Computed values

Ga3N2As (P3m1), Si substituting for Ga (site 3 of 6), 1 in 18 / r2SCAN+D3(BJ) / average DOS within approximately ±0.4 eV of the Fermi level: 0.138 states/eV per atom
LaIr2Zn2B (P4/mmm), Ba substituting for La, 1 in 4 / LDA / average DOS within approximately ±0.4 eV of the Fermi level: 0.304 states/eV per atom
ZrPt3Se5Te3 (P3m1), neutral Se vacancy (site 3 of 5), 36-atom cell / LDA / average DOS within approximately ±0.4 eV of the Fermi level: 0.389 states/eV per atom
Zr3MoZn2 (Cmmm, No. 65) / AM05 / average DOS within approximately ±0.4 eV of the Fermi level: 0.775 states/eV per atom
MoV4SSe9 (R3m), neutral V vacancy (site 4 of 4), 45-atom cell / r2SCAN+D3(BJ) / average DOS within approximately ±0.4 eV of the Fermi level: 0.279 states/eV per atom / largest atomic spin magnetic moment: 1.210 μ_B
HfTa5C6 (P-3m1), Zr substituting for Hf, 1 in 4 / r2SCAN+SOC / average DOS within approximately ±0.4 eV of the Fermi level: 0.289 states/eV per atom
TiPo (P6_3/mmc, No. 194) / LDA / average DOS within approximately ±0.4 eV of the Fermi level: 0.894 states/eV per atom
Ba2MgBiO6 (Fm-3m) / PBEsol / average DOS within approximately ±0.4 eV of the Fermi level: 0.719 states/eV per atom
YPdGa2 (Cmcm, No. 63), tin on the gallium site, site fraction 1/16 / LDA / average DOS within approximately ±0.4 eV of the Fermi level: 0.401 states/eV per atom
Mo3Ru (Pm-3n, No. 223), silver on the ruthenium site, site fraction 1/8 / LDA / average DOS within approximately ±0.4 eV of the Fermi level: 1.077 states/eV per atom
IrNi3Si4 (R3), neutral Ir vacancy, 32-atom cell / r2SCAN / average DOS within approximately ±0.4 eV of the Fermi level: 0.330 states/eV per atom
TiNiAl5 (R3m, No. 160), silicon on the aluminum site (site 5 of 5), site fraction 1/20 / PBEsol / average DOS within approximately ±0.4 eV of the Fermi level: 0.515 states/eV per atom
HfZr7N8 (P-6m2, No. 187), oxygen on the nitrogen site (site 1 of 4), 12.5% O-doped / BEEF-vdW / average DOS within approximately ±0.4 eV of the Fermi level: 0.305 states/eV per atom
Ca2Cu3ZnGe4 (P-4m2, No. 115), neutral boron interstitial defect, supercell size: 30 atoms / r2SCAN / average DOS within approximately ±0.4 eV of the Fermi level: 0.312 states/eV per atom
Fe3SnC (Pm-3m, No. 221) / LDA / average DOS within approximately ±0.4 eV of the Fermi level: 1.173 states/eV per atom
Hf2Pt3Se5Te5 (Cm, No. 8) / LDA / average DOS within approximately ±0.4 eV of the Fermi level: 0.322 states/eV per atom
RbO8 (P4/mmm, No. 123), neutral missing rubidium atom, supercell size: 36 atoms / vdW-DF3-opt1 / average DOS within approximately ±0.4 eV of the Fermi level: 0.366 states/eV per atom
Zr3InC (Pm-3m), Nb substituting for Zr, 4.17% Nb / TM / average DOS within approximately ±0.4 eV of the Fermi level: 0.555 states/eV per atom
PdNiZn5 (P4/mmm, No. 123), aluminum on the zinc site (14-fold site), site fraction 1/20 / optPBE-vdW / average DOS within approximately ±0.4 eV of the Fermi level: 0.363 states/eV per atom
Ti2Sn (P6_3/mmc, No. 194), lutetium on the titanium site (11-fold site), 4.17% Lu-doped / r2SCAN (remark: doubtful: the average over energy may be far from the value at the Fermi level itself, and can even change the other way) / average DOS within approximately ±0.4 eV of the Fermi level: 0.815 states/eV per atom
Ti3AgS6 (P-31c, No. 163), neutral silver-on-titanium antisite (site 1 of 2), supercell size: 40 atoms / HISS / average DOS within approximately ±0.4 eV of the Fermi level: 0.352 states/eV per atom
Sr3Rh8B6 (Fmmm), C substituting for B (5-fold site), 1 in 12 / r2SCAN / average DOS within approximately ±0.4 eV of the Fermi level: 0.249 states/eV per atom
Mg3Y3PdGa2 (P31m, No. 157), lanthanum on the yttrium site, site fraction 1/9 / HSE12 / average DOS within approximately ±0.4 eV of the Fermi level: 0.518 states/eV per atom
MgCu2In (P63/mmc), Ag substituting for Cu, 1 in 12 / PBEsol / average DOS within approximately ±0.4 eV of the Fermi level: 0.283 states/eV per atom